DFT results

## Mo<sub>x</sub>Sn<sub>1−x</sub>O<sub>2</sub> (x = 0.75) (space group P4<sub>2</sub>/mnm, #136), random substitutional alloy
r2SCAN+U results
mean sizes of spin moments in atomic spheres (Mo): 1.19 μB

## LaV<sub>x</sub>Y<sub>1−x</sub>O<sub>3</sub> (x = 0.125) (space group Pnma, #62), random substitutional alloy
r2SCAN+U results
mean sizes of spin moments in atomic spheres (V): 1.54 μB

## Cu<sub>x</sub>Pd<sub>1−x</sub>RhO<sub>2</sub> (x = 0.733) (space group R-3m, #166), random substitutional alloy
r2SCAN meta-GGA results
mean sizes of spin moments in atomic spheres (Pd): 0.10 μB

## ZnCrFeO<sub>4</sub> (space group Fd-3m, #227), random substitutional alloy
r2SCAN+U results
mean sizes of spin moments in atomic spheres (Cr): 2.45 μB
mean sizes of spin moments in atomic spheres (Fe): 4.01 μB
mean sizes of spin moments in atomic spheres (O): 0.10 μB

## Ti<sub>1.167</sub>V<sub>3.833</sub>Te<sub>4</sub> (space group I4/m, #87), random substitutional alloy
r2SCAN meta-GGA results
remark: The cell didn't keep the structure that is given, since the atoms of one kind of site moved 0.19 Å together and it was strained by 4%, so its values are those of a distorted form
mean sizes of spin moments in atomic spheres (V): 1.94 μB
mean sizes of spin moments in atomic spheres (Ti): 0.92 μB

## (Bi<sub>x</sub>Eu<sub>1−x</sub>)<sub>2</sub>Te<sub>3</sub> (x = 0.9165) (space group R-3m, #166), random substitutional alloy
r2SCAN+rVV10 results
mean sizes of spin moments in atomic spheres (Eu): 6.62 μB

## V<sub>3</sub>Si<sub>0.5</sub>Sn<sub>0.5</sub> (space group Pm-3n, #223), random substitutional alloy
r2SCAN meta-GGA results
mean sizes of spin moments in atomic spheres (V): 0.47 μB

## In<sub>x</sub>Mo<sub>1−x</sub>N (x = 0.938) (space group P6<sub>3</sub>mc, #186), random substitutional alloy
r2SCAN meta-GGA results
mean sizes of spin moments in atomic spheres (Mo): 0.95 μB